DFT results

| Crystal | Case | Functional | Remark | log10 permeability in mol/(m s Pa) at 25 °C (dilute-gas limit, median of 5 cells) |
|---|---|---|---|---|
| amorphous SiO2 | one NH3 molecule | transition-state theory on r2SCAN on r2SCAN+rVV10 geometries | not checked against measurements; a learned potential made the glass; may hold only below about 10^3 Pa; uncertain by an order of magnitude or more; a real film may be far more permeable; in some cells a lower path may be missing | -23.9 |